DFT results

The reaction N-H* + HfCp(OMe)3 → N-Hf(C5H5)(OMe)2* + MeOH (HfCp(OMe)3 = (cyclopentadienyl)trimethoxohafnium) on amorphous Si<sub>3</sub>N<sub>4</sub> film surface with NH<sub>2</sub> and NH site densities of 4.3 and 4.3 nm⁻², respectively (1.16 nm² surface unit cell) was studied in r2SCAN+rVV10 (remark: one patch of a glass that a learned potential made; the slab has a lower form), where its d<sub>TS</sub>(H–O) of the bond formed in the reaction equals 1.11 angstrom, its d<sub>TS</sub>(Hf–N) of the bond formed in the reaction equals 2.26 angstrom, its d<sub>TS</sub>(N–H) of the bond cleaved in the reaction equals 1.42 angstrom, its d<sub>TS</sub>(Hf–O) of the bond cleaved in the reaction equals 2.33 angstrom, its lower bound for the imaginary normal-mode frequency of the first-order saddle point equals 253 cm⁻¹ and its ZPE correction to the transition-state energy, relative to the separated reactants equals 0.01 eV.
Within a collision-limit estimate on PBE0-D3(BJ) with Lindemann falloff, the gas-phase reaction TiCl3 → TiCl2 + Cl (remark: not checked against measurements) is found to have an upper bound on the rate constant as log10(k/s⁻¹), 300 °C, 100 Pa N<sub>2</sub> of -25.4.
The reaction O-[C4H12NSi]* + MoO2Cl2 → O-MoOCl2(O[C4H12NSi])* at a full inhibitor layer of bis(dimethylamino)dimethylsilane (bound by SiMe2(NMe2)2 + H* → SiC4H12N* + C2H7N; 2.1 per nm²) on amorphous SiO<sub>2</sub> film surface with an areal OH density of 4.1/nm² (1.45 nm² surface unit cell) was studied in HSE06-D3(BJ)//r2SCAN+rVV10 (remark: not checked against measurements; one patch of a glass that a learned potential made; the slab has a lower form), where its E<sub>TS</sub> − E(separated reactants) equals 1.21 eV, its energy barrier with respect to the adsorbed state equals 2.05 eV and its ΔE<sub>rxn</sub> (separated reactants → adsorbed products) equals -0.32 eV.
Within r2SCAN with semicore states, an O atom (bonded to 3 In and 1 Zn at 1.97 to 2.33 Å) in amorphous In-Ga-Zn oxide (In:Ga:Zn = 4:1:1) (defect-free, quenched sample 1) (remark: such values missed their lab check; a learned potential made the glass) is found to have a C_Q (e²qQ/h) of ¹⁷O of -3.41 MHz.
Within ωB97M-V//r2SCAN+rVV10, the etch step (*Si)2(*SiH)SiH + HCl(g) → (*Si)2(*SiH)SiCl + H2(g) (HCl replacing H) on Si(100)-(2×1) surface with every surface dimer terminated by one H per atom (surface unit cell of 1.18 nm²) (remark: r2SCAN+rVV10 missed its lab check on barriers) is found to have a reaction barrier with respect to the adsorbed reactant of 1.37 eV, a transition-state energy vs. reactants at infinite separation of 1.18 eV, a barrier for the reverse step, starting from the adsorbed products of 2.04 eV and an overall energy barrier, desorption included (largest energy rise from any state to any later state) of 1.37 eV.
Within transition-state theory on optB88-vdW//r2SCAN+rVV10, the reaction Si(nPr)(OMe)3 → C6H15O3Si* + H* (by C-H scission; Si(nPr)(OMe)3 = trimethoxy(propyl)silane) on bare W(110) (1.13 nm² cell, gas at 10 Pa) (remark: r2SCAN+rVV10 missed its lab check on sticking probabilities; other bonds change too; with estimated vibrations) is found to have a log10 of the reverse rate constant in s⁻¹ at 250 °C of 0.3.
The reaction HfCp(NMe2)3 → HfCp(NMe2)3* (between the inhibitors; HfCp(NMe2)3 = (cyclopentadienyl)tris(dimethylamido)hafnium) at a full inhibitor layer of 1,3-dimethylimidazol-2-ylidene (bound by IMe + H* → C5H9N2*; 0.8 per nm²) on amorphous HfO2 with 6.7 OH per nm² (1.19 nm² cell) was studied in r2SCAN+rVV10 (remark: not checked against measurements; one patch of a glass that a learned potential made), where its ΔE<sub>rxn</sub> (separated reactants → adsorbed products) equals -1.92 eV.
the reaction Mo(PhEt)2* → Mo(cyclo[C(CHCH3)CHCHCHCHCH])(PhEt)* + H* on Mo(321) (PhEt: ethylbenzene) was studied in r2SCAN+rVV10//rev-vdW-DF2 (remark: the same calculation in rev-vdW-DF2 missed its lab check), where its activation energy from the adsorbed reactant equals 0.43 eV and its apparent activation barrier, referenced to the gas-phase reactant equals -5.95 eV.
The (213) surface of vanadium trialuminide (VAl<sub>3</sub>) (I4/mmm, No. 139) (outer planes as cut: V/Al/Al/Al at depths of 0.0/0.4/0.7/1.1 Å, axes: 3.8 × 3.8 × 8.3 Å) was studied in optB88-vdW//rev-vdW-DF2 (remark: not checked against measurements), where its vacuum work function equals 4.22 eV.
solid Ru(C5Me5)(C6H5BN) (C6H5BN has SMILES N#CB1C=CC=C[CH-]1) (molecular solid crystallizing in P21/c, primitive cell containing 4 formula units) was studied in r2SCAN+rVV10//rev-vdW-DF2 (remark: the same calculation in rev-vdW-DF2 missed its lab check on differences between like compounds), where its static sublimation energy without vibrational contributions equals 136.1 kJ mol⁻¹ and its ΔH<sub>sub</sub>(298 K) estimated as ΔE<sub>static</sub> − 2RT equals 131.1 kJ mol⁻¹.
An Au dopant on a Ga site in indium gallium zinc oxide (InGaZnO<sub>4</sub>) (P2/m, No. 10) (Ga and Zn ordered in rows, charge +1, spin 1/2, about Cs symmetry, nucleus: Au with 5 O at 1.98 to 2.24 Å, part of the defect, 2.24 Å from the atom with the most spin) was studied in r2SCAN on HSE06 geometries (remark: transition-metal guests' couplings missed their lab check; the orbital term is left out, and may be large), where its isotropic HFCC of gold-197 equals 17.5 MHz and its b(¹⁹⁷Au) (A<sub>∥</sub> = A<sub>iso</sub> + 2b) equals 12.1 MHz.
Within transition-state theory on rev-vdW-DF2//r2SCAN+rVV10, the reaction Ru(tmm)(CO)3 → C7H5O3Ru* + H* (by C-H scission; Ru(tmm)(CO)3 = tricarbonyl(trimethylenemethane)ruthenium) at a full inhibitor layer of isopropanol (bound by iPrOH → C3H7O* + ½ H2; 3.8 per nm²) on Ru(0001) (clean surface) (lateral cell area 1.57 nm², under 10 Pa of gas) (remark: not checked against measurements; with estimated vibrations) is found to have an activation energy for reaction out of the adsorbed state from the Arrhenius equation at 250 °C of 0.94 eV, a log10[k(250 °C)/s⁻¹] for the adsorbed precursor state reacting of 3.4, a log10 of the reverse rate constant in s⁻¹ at 250 °C of 5.7 and a log10 of the reaction probability per impingement at T = 250 °C of -11.7.